Computed values

MACE-MPA-0 (machine-learned potential) run on Na2Be2AsP (space group Imma) finished: polycrystalline shear wave velocity = 3.328 km s⁻¹, Debye characteristic temperature from elastic data = 429.7 K
DFT (PBEsol) run on Be4SiC3N8 (space group C2) finished: polycrystalline shear wave velocity = 3.653 km s⁻¹, Debye characteristic temperature from elastic data = 572.7 K